Computed values

orthorhombic Co$_4$Fe$_2$Si$_3$Ge (space group Pmm2) was studied in r2SCAN (remark: doubtful: it includes the strain energy of another functional's geometry), where its formation energy referenced to the Pmma phases of FeCo$_2$Ge$_2$ and FeCo$_2$Si$_2$ equals 8.811 meV per atom.